Calculated properties

Crystal & Theory & Remark & Result \\
\hline
Fm-3m Al(100) on Pna21 CdP2(100) & r2SCAN+rVV10 & - & shortest interfacial contact distance 2.48 Å; interface dipole (ID) 0.295 eV \\
film of RbTbS$_{2}$ (10$\bar{1}$4) on InP (110) & r2SCAN+rVV10 with HSE06 band edges & 4f levels left out & VBO (RbTbS$_{2}$ relative to InP) -0.945 eV; CBO (RbTbS$_{2}$ relative to InP) 0.798 eV \\